Calculated properties

We ran DFT-HSE06 on substitutional titanium on the gallium site in α-GaN (charge 0, spin 1/2, about Cs symmetry, nucleus: N with 3 Ga at 1.93 to 1.96 Å and 1 Ti at 1.99 Å, 1.99 Å from the atom with the most spin) and found that its principal ¹⁴N hyperfine value (smallest in size) is -3.07 MHz, its principal ¹⁴N hyperfine value (middle in size) is -3.73 MHz, its principal ¹⁴N hyperfine value (largest in size) is -4.30 MHz and its core-polarization part of the isotropic ¹⁴N hyperfine coupling is 0.64 MHz.
We ran DFT-HSE06 on a defect pair of substitutional magnesium on the silicon site and a missing nitrogen atom in beta-N4Si3 (charge 0, spin 1/2, on the N site with 3 Si at a mean 1.73 Å, about Cs symmetry, nucleus: N with 3 Si at 1.69 to 1.76 Å, 1.69 Å from the atom with the most spin, mean of 2 alike) (remark: this charge is never the stable one) and found that its principal ¹⁴N hyperfine value (smallest in size) is 3.76 MHz, its principal ¹⁴N hyperfine value (middle in size) is 3.82 MHz, its principal ¹⁴N hyperfine value (largest in size) is 8.48 MHz and its core-polarization part of the isotropic ¹⁴N hyperfine coupling is -1.33 MHz.
When substitutional antimony on the silicon site in sinoite (N2OSi2) (charge 0, spin 1/2, about C1 symmetry, nucleus: N with 2 Si at 1.69 Å and 1 Sb at 2.02 Å, 2.02 Å from the atom with the most spin) is calculated with DFT-HSE06, the principal ¹⁴N hyperfine value (smallest in size) is 40.8 MHz, the principal ¹⁴N hyperfine value (middle in size) is 41.0 MHz, the principal ¹⁴N hyperfine value (largest in size) is 76.1 MHz and the core-polarization part of the isotropic ¹⁴N hyperfine coupling is -11.0 MHz.
We ran DFT-HSE06 on a defect pair of hydrogen at an interstitial site and the nitrogen self-interstitial in wurtzite AlN (P63mc) (charge -1, spin 1/2, about Cs symmetry, nucleus: N with 4 Al at 1.76 to 1.94 Å and 1 N at 2.00 Å, part of the defect and with the most spin) (remark: this charge is never the stable one) and found that its principal ¹⁴N hyperfine value (smallest in size) is -1.54 MHz, its principal ¹⁴N hyperfine value (middle in size) is -2.13 MHz, its principal ¹⁴N hyperfine value (largest in size) is 95.4 MHz and its core-polarization part of the isotropic ¹⁴N hyperfine coupling is -33.0 MHz.